[HSE06] Sn2BNSe2 (P2_1, no. 4): calculated band gap = 1.6 eV